## monoclinic ordered YSi1.25Ge0.75 [C2, no. 5]
SevenNet-l3i5 (machine-learned potential) results
ΔEf: -0.53 eV atom⁻¹

## orthorhombic InSbSTe2 [Imm2, no. 44]
DFT-PBEsol results
ΔEf: -0.12 eV atom⁻¹

## trigonal ScInSe2O8 [P-3m1, no. 164]
DFT-PBEsol results
ΔEf: -1.33 eV atom⁻¹

## Fe3Ir [Immm]
TM results
remark: doubtful: it includes the strain energy of another functional's geometry
ΔEf: -0.03 eV atom⁻¹